Calculated properties

| Crystal | Space group | Theory | V/N [Å3/atom] |
|---|---|---|---|
| Zn2SnS4 | #121 | r²SCAN+rVV10 | 22.0 |